Simulation summary

Compound & Method & Remark & Work function Φ of the detached electrode [eV] & Work of separation W$_{sep}$ without relaxation [J/m^2] \\
\hline
crystalline Rh$_{3}$Mo on an Al$_{2}$O$_{3}$ substrate, with 2 O/nm² at the interface & r2SCAN meta-GGA & a learned potential made the glass & 5.425 & 1.969 \\